DFT results

formula & space group & system & method & remark & computed E_g^dir [eV] \\
\hline
magnesium zinc tin oxide MgZnSn2O6 & R3 & -2.4% isotropic strain within the (0001) plane & HSE06@PBE & - & 4.073 \\
GeZnSSe & P-6m2 & at the lattice parameters of SnZnSSe & HSEsol & doubtful: the step to a band edge, which was taken from another method's bands, may not hold here & 0.961 \\
GeSn2N4 & P21/m & - & r²SCANh & - & 1.694 \\
ScGe2SbTe5 & P3m1 & - & HSEsol & - & 0.667 \\